Simulation summary

* silicon (Fd3̄m, cubic), undissociated screw dislocation with interstitial Fe at its core,, Burgers vector 1/2⟨110⟩, line along ⟨110⟩, core structure: glide set, reconstructed with a double period, one defect per 15.4 Å of line: HSE06 on r²SCAN geometries (remark: the same calculation in r2SCAN missed its lab check) binding energy to the dislocation (positive = attractive) for a mid-gap Fermi level, charge state 0 at the core and +1 in the bulk 0.25 eV, Eb to the dislocation (q = 0, Eb > 0 attractive) 0.42 eV
* niobium metal (Im3̄m, cubic), H_i at the pure screw dislocation, b = (1/2)⟨111⟩,, Burgers vector 1/2⟨111⟩, line along ⟨111⟩, one defect per 8.5 Å of line: PBEsol (remark: the same calculation in r2SCAN missed its lab check in other metals) dislocation binding energy Eb (Eb > 0 means attraction) 0.04 eV
* Rh (Fm-3m), Nb on Rh's site at the 1/2⟨110⟩ edge dislocation, Burgers vector 1/2⟨110⟩, line along ⟨112⟩, glide plane (111), one defect per 9.3 Å of line: RPBE on PBEsol geometries (remark: the same calculation in r2SCAN missed its lab check in other metals) dislocation binding energy Eb (Eb > 0 means attraction) 0.38 eV
* cobalt (P6₃/mmc, hexagonal), W_Co at an edge ⟨a⟩ dislocation with a prismatic glide plane, Burgers vector 1/3⟨11-20⟩, line along [0001], glide plane (1-100), one defect per 8.2 Å of line: RPBE (remark: the same calculation in r2SCAN missed its lab check in other metals) dislocation binding energy Eb (Eb > 0 means attraction) 0.36 eV
* copper (Fm3̄m, cubic), Si_Cu at the 1/2⟨110⟩ edge dislocation, Burgers vector 1/2⟨110⟩, line along ⟨112⟩, glide plane (111), one defect per 8.7 Å of line: RPBE on PBEsol geometries (remark: the same calculation in r2SCAN missed its lab check) dislocation binding energy Eb (Eb > 0 means attraction) 0.13 eV
* ZnO (P63mc), In on Zn's site at the threading mixed (a+c) dislocation, Burgers vector 1/3⟨11-23⟩, line along [0001], glide plane (1-100), lowest core structure found, one defect per 10.4 Å of line: r²SCAN (remark: this method missed its lab check in Si; may not be converged with the cell's size) Eb to the dislocation (q = +1, Eb > 0 attractive) 0.73 eV
* Fe (Im-3m), Mn on Fe's site at the 1/2⟨111⟩ edge dislocation, Burgers vector 1/2⟨111⟩, line along ⟨112⟩, glide plane (110), one defect per 7.0 Å of line: r²SCAN on RPBE geometries (remark: this method missed its lab check; relaxed with another moment than this method's; functionals differ widely in iron) dislocation binding energy Eb (Eb > 0 means attraction) 0.25 eV
* Ir (Fm-3m), V on Ir's site at the 1/2⟨110⟩ edge dislocation, Burgers vector 1/2⟨110⟩, line along ⟨112⟩, glide plane (111), one defect per 9.4 Å of line: RPBE on PBEsol geometries (remark: the same calculation in r2SCAN missed its lab check in other metals) dislocation binding energy Eb (Eb > 0 means attraction) 0.23 eV